1. InTa2Te4 (Imm2): r²SCAN+rVV10 average Bader volume of In 30.6 Å3, average Bader volume of Ta 16.4 Å3, average Bader volume of Te 34.6 Å3
2. monoclinic TlSbSe2 (#11): r²SCAN+SOC VB spin splitting 0.00 meV, linear spin-splitting coefficient for holes 0.00 eV Å, conduction-electron spin splitting 0.00 meV, spin-splitting coefficient α for conduction electrons 0.00 eV Å